crystal, space group, system, method, remark, result
LaAgMgTe3, "P2_1/m, monoclinic", -, r2SCAN+rVV10, -, F_vib(50 K) 19 meV per atom; F_vib(100 K) 12 meV per atom; F_vib(200 K) -17 meV per atom; F_vib(298 K) -57 meV per atom; F_vib(600 K) -225 meV per atom; F_vib(1000 K) -508 meV per atom
3R beta-cuprous thiocyanate, "R3m, rhombohedral", negative charge carriers (e⁻), r2SCAN with spin–orbit coupling, -, thermoelectric power (TEP) at 600 K with doping of 1e+18 per cubic centimetre -793 uV/K; thermoelectric power (TEP) at 600 K with doping of 1e+19 per cubic centimetre -594 uV/K; thermoelectric power (TEP) at 600 K with doping of 1e+20 per cubic centimetre -396 uV/K; thermoelectric power (TEP) at 600 K with doping of 1e+21 per cubic centimetre -202 uV/K
K3Tb(PO4)2, "P2_1/m, monoclinic", -, r2SCAN, 4f levels left out, calculated minimum direct energy gap 5.99 eV
SrAl2Si2O8, C2/c, "Al 2p core level, reference: aluminium, in space group 225", r2SCAN, -, core-level binding energy referenced to the VBM 71.63 eV; binding energy shift ΔEB -1.07 eV; initial-state term of the binding energy shift ΔEB -3.99 eV; core-level shift due to final-state effects 2.92 eV
YIrAl, "Pnma, orthorhombic", -, r2SCAN, -, mean phonon frequency ⟨ω⟩ for Y atoms 141 cm⁻¹; mean phonon frequency ⟨ω⟩ for Ir atoms 97 cm⁻¹; mean phonon frequency ⟨ω⟩ for Al atoms 263 cm⁻¹
BaAlGeF, "P4/nmm, tetragonal", T = 600 K, r2SCAN, -, lattice thermal conductivity along the a axis 3.5 W/m-K; κph ∥ b 3.5 W/m-K; c-axis lattice thermal conductivity 1.4 W/m-K
potassium lithium yttrium fluoride, "P2_1/c, monoclinic", negative charge carriers (e⁻), r2SCAN with spin–orbit coupling, -, thermoelectric power (TEP) at 900 K with doping of 1e+18 per cubic centimetre -582 uV/K; thermoelectric power (TEP) at 900 K with doping of 1e+19 per cubic centimetre -384 uV/K; thermoelectric power (TEP) at 900 K with doping of 1e+20 per cubic centimetre -194 uV/K; thermoelectric power (TEP) at 900 K with doping of 1e+21 per cubic centimetre -39 uV/K
CsYMo2O8, "P2/c, monoclinic", positive charge carriers (holes), HSE06 with spin–orbit coupling, -, max. power factor/τ (T = 300 K) 18 ×10¹⁰ W/(m K² s); max. power factor/τ (T = 600 K) 27 ×10¹⁰ W/(m K² s); max. power factor/τ (T = 900 K) 29 ×10¹⁰ W/(m K² s)